Simulation summary

| Compound | Space group | Case | Functional | Remark | Result |
|---|---|---|---|---|---|
| Cl-modified Si(100) (1.7 Cl atoms/nm² added to the clean p(2×2) buckled-dimer surface) | - | recoil ejection of SiCl from the surface, kick along the outward normal to the group SiCl as a whole, which has 3 Si-Si bonds to the surface and whose Si lies 1.93 Å below the highest atom, 1.18 nm² cell at 0 K, one trajectory after a recoil of 9.227 eV | r2SCAN molecular dynamics | - | E_kin,⊥(SiCl) at t = 122.9 fs 0.73 eV; E_kin,⊥(SiCl) at t = 157.04 fs 0.56 eV |
| amorphous InGaZnO4 of low density (5.53 g/cm³) | - | O atom (bonded to 1 In and 2 Ga at 1.86 to 2.16 Å), defect-free, quenched sample 8 | HSE06 on r2SCAN geometries | such values missed their lab check; a learned potential made the glass | C_Q (e²qQ/h) of ¹⁷O 4.56 MHz |
| clean Co(0001) | - | C atom (in C4H10Al; bonded to 2 H, C and Al; C-C 1.53 Å, C-Al 2.03 Å) of reacted AlEt3 (split into C4H10Al (on Co) and C2H5 (on Co)), coverage 1.19 per nm² | PBEsol ΔSCF on r2SCAN+rVV10 geometries | not checked against measurements; other products may be lower | core-level C 1s binding-energy shift (relative to C bonded to 2 H, C and Al in gaseous AlEt3, after adding the adsorbate-free surface's work function) -1.05 eV |
| clean Ru(0001) | - | reaction Ti(NMe2)4 → Ti(NMe2)3* + NMe2* (dissociative adsorption), 1.01 nm² cell | r2SCAN+rVV10 | this method missed its lab check on barriers | surface reaction barrier from the adsorbed reactant, E_act 0.77 eV; saddle-point energy relative to the separated reactants -2.97 eV; activation energy of the reverse reaction 0.17 eV; energetic span of the reaction path (largest rise from any state to a later one) 0.77 eV |
| short-circuited Pt/BaTiO3/Pt heterostructure (tetragonal P4mm film, all layers (001)-oriented) | - | 17 cation planes thick, ending in TiO2, fcc Pt strained to fit the film, abrupt single-domain model | PBEsol on r2SCAN+rVV10 geometries | not checked against measurements; carriers spilled into the film in r2SCAN+rVV10, so barriers and fields reflect a pinned band edge, not the interface | normal component of the electric field within the film (negative if directed against the polarisation) -1.6 MV/cm |
| 4H-silicon carbide | - | As atom occupying a Si lattice site neighboring a F atom occupying a C lattice site, in its lowest form at each charge | DD-r2SCAN | not checked against measurements | lowest principal value of the force dipole tensor at defect charge q = 0 (positive when it dilates the crystal) -6.4 eV; intermediate eigenvalue of the elastic dipole tensor in charge state 0 (positive for lattice expansion) 16.2 eV; largest eigenvalue of the defect force-dipole tensor at charge 0 (positive when the defect expands the lattice) 28.9 eV |
| one Cs atom on free-standing pristine monolayer 1H-MoTe2 | - | at its deepest site | r2SCAN+rVV10 | the spin state depends on the k-mesh | Hirshfeld spin population of Cs, N↑ − N↓ 0.00 Bohr magnetons; total magnetic moment 1 Bohr magnetons |
| gas-phase reaction PBr3 + H2O → PBr2(OH) + HBr | - | - | ωB97M-V//PBE0-D3(BJ) | not checked against measurements | reaction enthalpy at 298 K -19.7 kJ mol⁻¹; Gibbs free energy change of the reaction at 298 K and 1 bar -20 kJ mol⁻¹; Gibbs free energy change of the reaction at 500 K and 1 bar -21 kJ mol⁻¹; Gibbs free energy change of the reaction at 700 K and 1 bar -23 kJ mol⁻¹ |
| a-HfO2 (6.7 OH/nm²) | - | reaction O-H* + HfCp(NMe2)3 → O-Hf(C5H5)(NMe2)2* + HNMe2 (HfCp(NMe2)3 = (cyclopentadienyl)tris(dimethylamido)hafnium) at a full inhibitor layer of ethanethiol (bound by EtSH + OH* → C2H5S* + H2O; 3.3 per nm²), less one molecule per cell,, 1.19 nm² cell | r2SCAN+rVV10 | not checked against measurements; a spectator ligand has slipped on or left its metal; one patch of a glass that a learned potential made | reaction energy from the separated reactants to the adsorbed products -0.92 eV |
| a-In–Ga–Zn–O with cation ratio In:Ga:Zn = 1:3:2 | - | Ga atom (neighbours O at 1.83, 1.84, 1.85 and 1.87 Å; nearest metal Ga at 3.04 Å; 4.5 Å from the defect) at an O vacancy (charge +1; the missing O was bonded to 2 In and 1 Ga; nearest metals In at 1.6 Å, In at 2.3 Å, Ga at 2.8 Å, Zn at 3.3 Å and Ga at 3.4 Å) | r2SCAN | a learned potential made the glass; this form is never the stable one in HSE06 | s-orbital spin population in the atom's PAW sphere 0.003 electrons; p-electron spin moment of the atom within its PAW sphere 0.003 electrons; net spin of d character in the atom's projector augmented-wave sphere 0.001 electrons |
| cubic boron phosphide | - | La atom occupying a B lattice site | DD-RSH-CAM | not converged with the cell's size | zero-phonon line (ZPL) for electron capture at q = +1 1.41 eV |
| bare TiN(100) | - | reaction Ru(C6H6)(chd) → Ru(chd)* + C6H6* (Ru(C6H6)(chd) = (benzene)(1,3-cyclohexadiene)ruthenium) at a full inhibitor layer of acetylacetone (enol) (bound by Hacac → C5H7O2* + ½ H2; 3.4 per nm²), less one molecule per cell,, 1.78 nm² cell, gas at 10 Pa | transition-state theory on r2SCAN+rVV10 | not checked against measurements; a by-product's leaving isn't counted; from a constrained structure, not a true saddle; its electronic state is in doubt; the product can fall back, so it assumes a further step that takes 1 s; with estimated vibrations | lg(r_net / s⁻¹) per site, competing pathways excluded, T = 150 °C -16.6; lg(r_net / s⁻¹) per site, competing pathways excluded, T = 250 °C -15.9; lg(r_net / s⁻¹) per site, competing pathways excluded, T = 350 °C -15.3 |
| TiO2 crystallized in the anatase phase | - | (101) film at +3% biaxial strain, space group C2/m, the ideal anatase cell's axes | LDA | not checked against measurements | lattice parameter a 3.671 Å; unit cell parameter b 3.855 Å; cell parameter along the c axis 9.683 Å; V_cell/Z 34.23 Å^3; maximum angular distortion of the unit cell from 90° 2.1 deg |
| the gas-phase dissociative ionization e⁻ + Pd(allyl)(NH2) → Pd(NH2)⁺ + allyl + 2 e⁻ | - | - | CCSD(T)//ωB97X-D3(BJ) | not checked against measurements; a large triples correction | E_th (thermochemical, 0 K) 10.87 eV |
| intermediate in the aqueous cleavage of the Si-Ge bond of SiH2(GeH3)-GeH3 (a cluster model of SiGe) by water (helped by HF) | - | 3 further explicit waters, etchant at 1 mol/L, direct path with no adduct; at this point: with the bond broken and a new group on the center | ωB97M-V/SMD//B3LYP-D4 | - | partial charge on the central Si from IAO population analysis 0.86 e; leaving-germanium IAO charge -0.30 e; Wiberg bond index of the newly formed Si–O bond 0.69 |
| N on O's site in a stack of monoclinic ZrO2(010) between TiN(001) electrodes with 5.5 more O per nm² | - | 10.0 Å from the electrode's outer plane at interface 1, in the monoclinic ZrO2, at a site bonded to 3 Zr, 9.2×10¹³ per cm² | HSE06 | one site in one model; not checked against measurements | formation energy with the electron reservoir at the electrode Fermi level and N2 and O2 molecules as the atomic reservoirs 4.05 eV |
| amorphous SiO2 | - | one H2O molecule, at one cell's bottleneck, centred 1.96 Å from the nearest atom of the undisturbed glass, closest contact O to Si 2.01 Å | rev-vdW-DF2 on r2SCAN+rVV10 geometries | the same calculation in r2SCAN+rVV10 missed its lab check on average over such films; a learned potential made the glass; what the saddle joins is unconfirmed; the barrier is only a lower bound for its path | bottleneck energy of the easiest permeation path through the glass, relative to the permeant in vacuum 0.14 eV; diffusion energy barrier ΔE_diff (top of the easiest pathway through the glass, with the lowest-energy site as zero) 0.50 eV |
| bare GaN(10-10) | - | recoil ejection of N from the surface, kick 50° from the outward normal at a random open azimuth to the N atom, which has 3 N-Ga bonds to the surface and is outermost, 0.99 nm² cell at 0 K | r2SCAN molecular dynamics | not checked against measurements; it probably has to squeeze past another atom | minimum recoil energy for ejection 8.22 eV; ratio of the threshold recoil energy T_th to the fixed-atom removal energy E_rem 1.19 |
| gaseous AlCl2(NHMe)⁻ | - | doublet, anion of: dichloro(methylamido)aluminium | ωB97X-D3(BJ) | - | zero point energy (ZPE) 1.526 eV |
| gas-phase reaction e + CHFBrI → CHBrI + F⁺ + 2e | - | - | CCSD(T)//ωB97X-D3(BJ) | - | E_th (thermochemical, 0 K) 21.80 eV |
| H2O(ads) → OH(ads) + H(ads) on Si-terminated IrSi(011) (axes b < a < c) | - | - | r2SCAN+rVV10//rev-vdW-DF2 | not checked against measurements | ΔE_r (each adsorbed species calculated separately) -1.04 eV |
| polar o-Hf0.5Zr0.5O2 with 6.25% of the cations replaced by Ga and 1.56% of the O sites left vacant as compensation | - | (111) film at +1% biaxial strain, one quasi-random Hf15Zr15Ga2O63 cell, single domain, axis 1 the long one and 3 along the polarization as counted from fluorite | LDA | not checked against measurements | piezoelectric tensor element e33 -1.24 C m⁻²; piezoelectric tensor element e31 -1.19 C m⁻²; piezoelectric tensor element e32 -1.46 C m⁻²; piezoelectric tensor element e15 -0.18 C m⁻²; piezoelectric tensor element e24 0.92 C m⁻² |
| clean Mo(110) | - | surface Mo atom (bonded to H and 10 Mo; level with the adsorbate-free surface's top heavy atom; one of 2 alike) beside reacted H2 (split into 2 × H (on Mo)), coverage 0.89 per nm² | PBEsol ΔSCF on r2SCAN+rVV10 geometries | other products may be lower | Mo 3d5/2 core-electron binding energy (CEBE) from E_F on a scale anchored to one measured line 227.69 eV; binding energy offset of the molybdenum 3d5/2 photoemission peak from the substrate's own peak -0.21 eV |
| Al (aluminum) | Fm-3m | cleavage along the (211) plane, cut between atomic planes 0.81 Å apart | r2SCAN | - | decohesion energy without relaxation at a separation of 0.15 Å beyond the equilibrium interplanar spacing 0.064 J m-2; decohesion energy without relaxation at a separation of 0.3 Å beyond the equilibrium interplanar spacing 0.217 J m-2; decohesion energy without relaxation at a separation of 0.45 Å beyond the equilibrium interplanar spacing 0.414 J m-2; decohesion energy without relaxation at a separation of 0.54 Å beyond the equilibrium interplanar spacing 0.542 J m-2; decohesion energy without relaxation at a separation of 0.6 Å beyond the equilibrium interplanar spacing 0.627 J m-2; decohesion energy without relaxation at a separation of 0.8 Å beyond the equilibrium interplanar spacing 0.898 J m-2 |